Crystal; Case; Theory; Remark; Stable charge with the Fermi level at the VBM of In0.5Ga0.5As [e]; Stable charge with the Fermi level at the CBM of In0.5Ga0.5As [e]
interstitial O near the interface of Al2O3 on cation-terminated In0.5Ga0.5As(001); 0.7 Å into the In0.5Ga0.5As from interface 2, the lower cation-terminated (001) face of In0.5Ga0.5As against Al2O3, bonded to 1 As + 1 In at charge +2, bonded to 1 Al + 1 Ga + 1 In at charge -2; HSE; "one site in one model; shallow levels aren't counted; includes a wider rearrangement of the stack; the defect moves or rebonds away from this site; a charge may be bound only by the small cell; its depth differs with its charge"; 0.00; -2